First-principles data

At the r2SCAN-D4/SMD//B3LYP-D4 level, Ge-F cleavage by HCl(aq) in Ge(OH)3-F (3 further explicit waters, etchant at 1 mol/L, its parts already together, associative path) (remark: this method missed its lab check) shows a ΔG‡ at 25 °C (maximum rise in G from the reactants or any prior minimum) of 26.5 kJ mol⁻¹ and a log10 of the pseudo-first-order Eyring rate constant per bond in s⁻¹ at 25 °C and 1 mol/L preassociated etchant of 8.1.

According to B2GP-PLYP-D3(BJ)//ωB97X-D3(BJ), the gas-phase dissociative electron attachment e⁻ + SbH2(vinyl) → SbH(vinyl)⁻ + H (remark: not checked against measurements) has a thermodynamic energy threshold E_thr at 0 K of 1.38 eV.

According to rev-vdW-DF2, an ordered monolayer of the amine C4H11N (R-NH2 → RNH2*, R = butyl) on adsorbate-free anatase TiO2(101) (2.58 molecules per nm², 1 per cell) (remark: not checked against measurements) has a monolayer formation energy per molecule from the uncoated substrate and the vapor (negative values favorable) of -1.49 eV and an area-normalised energy of reaction between the uncoated substrate and the vapour (negative when exothermic) of -3.9 eV/nm².

At the RPBE//rev-vdW-DF2 level, hydrogen transfer from adsorbed SiHN(C(CH3)(NCH3))(CH3) to the Co/Si-terminated CoSi(100) surface leaving adsorbed SiN(C(CH3)(NCH3))(CH3) (remark: not checked against measurements) shows a ΔE_rxn (species adsorbed separately) of 0.37 eV.